First-principles data

Within DFT-r2SCAN, Mg$_{2}$AgIn [No. 139] is found to have an ε$_{2}$^inter(0.5 eV) of 116, an ε$_{2}$^inter(0.75 eV) of 65, an ε$_{2}$^inter(1 eV) of 37, an ε$_{2}$^inter(1.25 eV) of 27, an ε$_{2}$^inter(1.5 eV) of 20 and an ε$_{2}$^inter(2 eV) of 20. SrLaZn$_{4}$ [No. 47] was studied in DFT-r2SCAN, where its volume equals 24.0 A^3/atom. Within DFT-r2SCAN, Tc$_{2}$H [No. 164] is found to have a Tc 4d orbital occupancy per atom of 6.1, a band center ε_4d − E$_{F}$ of occupied Tc states of -2.85 eV, a H 1s orbital occupancy per atom of 1.1 and a band center ε_1s − E$_{F}$ of occupied H states of -7.99 eV. Ce$_{6}$B$_{2}$C$_{3}$Br$_{3}$ [No. 10] was studied in DFT-r2SCAN, where its Re ε$_{r}$ at 633 nm wavelength equals 4.9 and its Im(ε) at 633 nm equals 7.3. Sc6RhBi2 [P-62m] was studied in DFT-r2SCAN, where its free-carrier plasma energy without interband screening equals 1.91 eV, its lowest of the three principal unscreened plasma energies equals 1.37 eV, its energy of the lowest plasmon mode equals 14.12 eV, its solar absorptance of an opaque sample equals 52 %, its fraction of daylight transmitted by a 10-nm-thick film equals 38 % and its spectral width of the hyperbolic regime equals 0.00 eV. V6Cr5Mn [Immm] was studied in DFT-r2SCAN, where its net magnetic moment μ equals 0.29 μB per atom. Within DFT-HSE06, RbTlAl2Br8 [R-3] is found to have a computed band gap E$_{g}$ of 5.04 eV. Within DFT-r2SCAN, Ni$_{5}$Cu$_{2}$Zn$_{2}$ [No. 12] is found to have a computed band gap E$_{g}$ of 0.00 eV. Fr$_{3}$(B$_{12}$H$_{12}$)At [No. 166] was studied in r2SCAN shifted to the HSE06 gap with spin–orbit coupling, where its refractive index n (λ → ∞) equals 1.80, its high-frequency dielectric constant equals 3.25, its refractive index at 589 nm equals 1.84, its long-wavelength Δn equals 0.008, its refractive-index anisotropy at 589 nm equals 0.011 and its Abbe value equals 31. Within DFT-r2SCAN, La$_{6}$Co$_{3}$Te [No. 11] is found to have an electronic DOS at the Fermi energy of 0.68 per eV per atom. Mn2TeO6 [Pbcm] was studied in r2SCAN+U, where its magnetisation μ$_{0M}$ equals 0.96 T. Co$_{3}$Ga$_{2}$Al [No. 123] was studied in DFT-r2SCAN, where its average atomic basin volume of cobalt from Bader analysis equals 13.8 Å3, its average atomic basin volume of gallium from Bader analysis equals 11.4 Å3 and its average atomic basin volume of aluminum from Bader analysis equals 5.1 Å3. Within DFT-HSE06, Tl$_{2}$MnF$_{4}$ [No. 139] is found to have a computed band gap E$_{g}$ of 3.50 eV. LaCoNi$_{2}$ [No. 166] was studied in DFT-r2SCAN, where its Co–Ni nearest-neighbor distance equals 2.38 Å and its La–Ni nearest-neighbor distance equals 2.84 Å. Within DFT-r2SCAN, SrMgZn$_{2}$ [No. 62] (remark: metallic, and in good metals electrons carry most of the heat) is found to have a B/G of 2.13, a longitudinal acoustic velocity of 3.89 km/s, a shear-wave speed c$_{s}$ of 2.09 km/s, a Debye sound velocity v$_{D}$ of 2.34 km/s, a Debye temperature of 239 K and a theoretical minimum κ$_{L}$ of 0.53 W/(m·K). Within r2SCAN shifted to the HSE06 gap, NaSb(SO4)2 [C2/m] is found to have a refractive index n (λ → ∞) of 1.77, a high-frequency dielectric constant of 3.13, a refractive index at 589 nm of 1.81, a long-wavelength Δn of 0.033, a refractive-index anisotropy at 589 nm of 0.036 and an Abbe value of 28. Within r2SCAN+rVV10, C12H12F8I2N2 [P21/c] is found to have a computed band gap E$_{g}$ of 4.20 eV. Within r2SCAN+U, RbBiCu$_{2}$F$_{8}$ [No. 97] is found to have an electric field gradient V$_{zz}$ at F of 10.3 ×10²¹ V/m² and a F quadrupolar asymmetry parameter η$_{Q}$ of 0.34. CaPdZn4 [F-43m] was studied in DFT-r2SCAN, where its computed band gap E$_{g}$ equals 0.00 eV. Within r2SCAN+rVV10, KGdS$_{2}$ [No. 166] is found to have a Curie–Weiss temperature of -11 K. Within DFT-r2SCAN, Y3PS2 [Immm] is found to have an elastic stiffness constant C$_{11}$ of 170 GPa, an elastic stiffness constant C$_{12}$ of 29.3 GPa, an elastic stiffness constant C$_{13}$ of 82.3 GPa, an elastic stiffness constant C$_{22}$ of 235 GPa, an elastic stiffness constant C$_{23}$ of 30.5 GPa and an elastic stiffness constant C$_{33}$ of 162 GPa. Within r2SCAN+U+rVV10, K$_{2}$PbCrCl$_{6}$ [No. 2] is found to have an electron effective mass along the b axis of 2.3 m_0 and a m$_{e}$* at 2° from a of 15 m_0. Rb$_{3}$KRh$_{2}$O$_{6}$ [No. 12] was studied in DFT-r2SCAN, where its ⟨q$_{Bader}$⟩(Rb) equals 0.86 e, its ⟨q$_{Bader}$⟩(K) equals 0.86 e, its ⟨q$_{Bader}$⟩(Rh) equals 1.18 e and its ⟨q$_{Bader}$⟩(O) equals -0.97 e. Within DFT-r2SCAN, Zn3CsF9 [P6/mmm, #191] is found to have an ε$_{2}$^inter(3 eV) of 0.05 and an ε$_{2}$^inter(5 eV) of 0.04.